Computed values

formula  space group  functional  remark  result
Ti3Te2  I4/mmm  HSE12  -  density of states within about 0.4 eV of the Fermi energy 0.435 states/eV per atom
Sn₂In₂Cu  Fmm2, No. 42  vdW-DF  -  density of states within about 0.4 eV of the Fermi energy 0.505 states/eV per atom
ordered Rb₀.₅K₁.₅In₂PbSn  I4mm, No. 107  DFT-PBEsol  doubtful  density of states within about 0.4 eV of the Fermi energy 0.261 states/eV per atom
Ga₂AgCuPt₄  Cmmm, No. 65  rev-vdW-DF2  -  density of states within about 0.4 eV of the Fermi energy 0.260 states/eV per atom
SrAu2Al3  P6/mmm  DFT-HSE06  -  density of states within about 0.4 eV of the Fermi energy 0.282 states/eV per atom; highest Γ-point phonon frequency of the simulation cell 358.4 cm^-1
Ta2NbPtS8  Pmm2  HSE06+D3(BJ)  -  density of states within about 0.4 eV of the Fermi energy 0.410 states/eV per atom
TaGe₂  P6₂22, No. 180  DFT-r2SCAN  -  density of states within about 0.4 eV of the Fermi energy 0.299 states/eV per atom
Pb₂ZnBeAs₄  I4̄, No. 82  BEEF-vdW  -  density of states within about 0.4 eV of the Fermi energy 0.140 states/eV per atom